Formula & System & Functional & CRTA Seebeck coefficient α at an n-type carrier density of 10²⁰ cm⁻³ and 300 K [μV/K] & S (p-type, 10²⁰ cm⁻³, 300 K, constant τ) [μV/K] \\
\hline
sperrylite (PtAs$_{2}$) & temperature: 300, doping: 20 & a constant relaxation time in r2SCAN with spin-orbit coupling & -59 & 146 \\